Simulation summary

crystal, space group, method, softest optical mode frequency at q = 0 (negative if unstable) [cm^-1]
YB2C, No. 55, PBEsol, 160.6